At the BEEF-vdW level, Nb$_\text{Sc}$ in tetragonal Ga$_{2}$CuSc (P4/mmm, tetragonal) (1 in 8) (remark: doubtful: it includes the strain energy of another functional's geometry) shows a ΔE$_{sub}$ of 0.51 eV.

At the r²SCAN+rVV10 level, a neutral Sn-on-Hf antisite in HfSnS2Te2 (P3m1) (24-atom cell) shows a near-Fermi-level density of states (DOS, window half-width ≈ 0.4 eV) of 0.241 states/eV per atom.

According to SOGGA, P$_\text{Te}$ (site 2 of 3) in 1T'-TaTe$_{2}$ (1 in 18) (remark: doubtful: it includes the strain energy of another functional's geometry) has a ΔE$_{sub}$ of 0.37 eV.

At the r²SCAN+rVV10 level, V$_\text{Co}^{0}$ (next to 3 Ga and 6 Hf) in trigonal Ga$_{4}$Co$_{2}$Hf$_{3}$ (P3, trigonal) (27-atom cell) shows a near-Fermi-level density of states (DOS, window half-width ≈ 0.4 eV) of 0.445 states/eV per atom.

According to GGA-PBEsol, V$_\text{Cu}^{0}$ in tetragonal Cu$_{2}$MgSbS$_{4}$ (I$\bar{4}$2m, tetragonal) (32-atom cell, from the pure elements) has a formation enthalpy of 0.60 eV.

According to r²SCAN, In$_\text{As}^{0}$ (site 2 of 2) in monoclinic Al$_{4}$InAs$_{2}$Sb$_{3}$ (Cm, monoclinic) (30-atom cell, from the pure elements) has a formation enthalpy of 3.00 eV.

According to PET-OMAD-S (machine-learned potential), Se substituting for Br in ZrIBr2 (Cmcm) (1 in 16) (remark: doubtful: it includes the strain energy of another functional's geometry) has a ΔE$_{sub}$ of 0.47 eV.

At the GGA-PBEsol level, V$_\text{O}^{0}$ (next to 2 Cr and 2 Fe) in rhombohedral Fe$_{2}$Cr$_{3}$MgO$_{8}$ (R3m, rhombohedral) (28-atom cell, from the pure elements) shows a formation enthalpy of 4.76 eV.

According to GAM, tetragonal HfY$_{4}$CN$_{4}$ (I4/m, tetragonal) has a V/N of 14.5 A^3/atom.

At the DFT-LDA level, cubic AlMoV$_{6}$ (Pm$\bar{3}$, cubic) shows a near-Fermi-level density of states (DOS, window half-width ≈ 0.4 eV) of 1.088 states/eV per atom.

At the GGA-PBEsol level, the (11-20) surface of Co3Cu4 (R3m) (6.2 Å film) shows a magnetization M of 0.73 μB/atom.

At the HSE level, the (110) monoclinic V$_{2}$Mg$_{2}$O$_{7}$ surface (C2/m, monoclinic) (10.1 Å film) shows a ⟨d$_{NN}$⟩ of 1.753 Å, a z$_{max}$ − z$_{min}$ of the slab's atomic positions of 9.463 Å and a minimum interatomic distance of 1.671 Å.

At the r²SCAN+D3(BJ)-ATM level, Mg$_\text{Zn}$ in cubic AlZnY$_{2}$ (Fm$\bar{3}$m, cubic) (1 in 8) shows a near-Fermi-level density of states (DOS, window half-width ≈ 0.4 eV) of 0.561 states/eV per atom.

According to HSE, the (100) tetragonal CuMoTi surface (P4/nmm, tetragonal) (7.8 Å film) has a calculated bandgap of 0.00 eV.

At the PET-OMAD-S+D3(BJ) (machine-learned potential) level, orthorhombic Mg$_{4}$SeTe$_{3}$ (Amm2, orthorhombic) shows a formation energy of -0.85 eV per atom.

According to HSE, the (11-20) surface of ZnMoF6 (R-3) (5.2 Å film) has a VBM depth below vacuum of 7.57 eV.